Ge2Pb5Si5 (No. 156), under 4 GPa pressure / DFT (LDA) / lattice constant a: 3.721 Å / lattice constant c: 24.39 Å / density: 7.501 g/cm³ / mean distance to the nearest neighbour: 2.519 Å / shortest distance from Pb to its first shell of neighbours: 2.613 Å / longest distance from Pb to its first shell of neighbours: 3.222 Å